| crystal | system | method | remark | result |
|---|---|---|---|---|
| Si–Br bond cleavage in SiH<sub>3</sub>-Br by HF in aqueous solution | microsolvated by 3 extra waters, 1 mol/L etchant, associative route | PBE0-D3(BJ)/SMD//B3LYP-D4 | this method missed its lab check | G(reactant complex) − G(separated reactants) at 25 °C 24.1 kJ/mol; relative Gibbs free energy of TS1 (Si-F bond forming and 2 H transfers, 25 °C, separated reactants set to zero) 25.7 kJ/mol; free energy ΔG of the reaction intermediate referenced to infinitely separated reactants (adduct, 25 °C) -2.9 kJ/mol; relative Gibbs energy of the post-reaction complex (25 °C, separated reactants as zero) -25.0 kJ/mol |
| In-N bond breaking by acid hydrolysis (H<sub>3</sub>O⁺, aqueous) in the In(OH)<sub>2</sub>(H<sub>2</sub>O)-NH<sub>2</sub> cluster model of InN | hydrolytic pathway, 1 M etchant, 3 added explicit waters | PBE0-D3(BJ)/SMD//B3LYP-D4 | this method missed its lab check; includes the metal's uptake of water; the metal may hold too few waters | G(reactant complex) − G(separated reactants) at 25 °C -39.2 kJ/mol; G(TS) − ΣG(isolated reactants) for In–N bond cleavage at 25 °C 15.6 kJ/mol; relative Gibbs energy of the post-reaction complex (25 °C, separated reactants as zero) -23.8 kJ/mol |
| the aqueous cleavage of the Ge-Ge bond of GeH2(GeH3)-GeH3 (a cluster model of germanium) by HF with H3O⁺ | 3 further explicit waters, etchant at 1 mol/L, its parts already together, direct path with no adduct | r2SCAN-D4/SMD//B3LYP-D4 | this method missed its lab check | G(reactant complex) − G(separated reactants) at 25 °C 28.7 kJ/mol; relative free energy of the TS (Ge-F formation, Ge-Ge cleavage and 3 H transfers, separated reactants = 0, 25 °C) 173.5 kJ/mol; relative Gibbs energy of the post-reaction complex (25 °C, separated reactants as zero) 30.4 kJ/mol |
| aqueous-phase reaction of OH⁻ with Si(OH)<sub>3</sub>-SiH<sub>3</sub> (Si cluster model) that breaks the Si-Si bond | microsolvated by 2 extra waters, 1 mol/L etchant, associative route | ωB97M-V/SMD//B3LYP-D4 | this method missed its lab check | G(reactant complex) − G(separated reactants) at 25 °C -25.1 kJ/mol; activation free energy ΔG‡ from the isolated reactants to TS1 at 25 °C (H transfer with formation of the Si-O bond) 20.7 kJ/mol; Gibbs energy change from the separated reactants to the first intermediate (adduct) at 25 °C 0.8 kJ/mol; G<sub>rel</sub> of the second TS (Si–Si bond rupture, 25 °C, zero at the isolated reactants) 1.6 kJ/mol; Gibbs energy of the 2nd intermediate with respect to the infinitely separated reactants at 25 °C (bond ruptured, new group attached to the centre) -35.4 kJ/mol; relative Gibbs energy of the third transition state (hydrogen transfer, 25 °C, separated reactants = 0) -30.1 kJ/mol |